Compound, Case, Theory, Remark, Result
amorphous SiO2 with 4.1 OH per nm², "reaction O-[C5H13O2Si]* + HfI4 → O-HfI3* + [C5H13O2Si]I at a full inhibitor layer of trimethoxy(propyl)silane (bound by Si(nPr)(OMe)3 + H* → SiC5H13O2* + CH4O; 2.8 per nm²), less one molecule per cell,, 1.45 nm² cell", r2SCAN+rVV10, one patch of a glass that a learned potential made; the slab has a lower form, atoms-in-molecules (AIM) charge of the reacting O atom at the transition state -1.62 e; atoms-in-molecules (AIM) charge of the reacting Si atom at the transition state 2.92 e; atoms-in-molecules (AIM) charge of the reacting Hf atom at the transition state 2.28 e; atoms-in-molecules (AIM) charge of the reacting I atom at the transition state -0.57 e
hydroxylated (0001) surface of α-Al2O3 with a bridging OH density of 15.3 nm⁻², "reaction O-H* + O-InMe2* → (O)2InMe* + CH4 (later ligand exchange; following O-H* + InMe3 → O-InMe2* + CH4; the grafted In is bonded to one O and one OH of the surface), 1.37 nm² cell", r2SCAN+rVV10, -, Bader partial charge of the reacting oxygen atom at the transition state -1.49 e; Bader partial charge of the reacting hydrogen atom at the transition state 0.51 e; Bader partial charge of the reacting indium atom at the transition state 1.70 e; Bader partial charge of the reacting carbon atom at the transition state -0.45 e
amorphous HfO2 with 6.7 OH per nm², "reaction Hf(NMe2)4 → HfC8H24N4(H)* (in which the surface's O-H bond parts, with what it took from the surface in brackets; Hf(NMe2)4 = tetrakis(dimethylamido)hafnium) at a full inhibitor layer of trimethoxy(propyl)silane (bound by Si(nPr)(OMe)3 + H* → SiC5H13O2* + CH4O; 2.5 per nm²), 1.19 nm² cell", r2SCAN+rVV10, an unconfirmed saddle; one patch of a glass that a learned potential made, atoms-in-molecules (AIM) charge of the reacting O atom at the transition state -1.33 e; atoms-in-molecules (AIM) charge of the reacting H atom at the transition state 0.56 e; atoms-in-molecules (AIM) charge of the reacting N atom at the transition state -1.19 e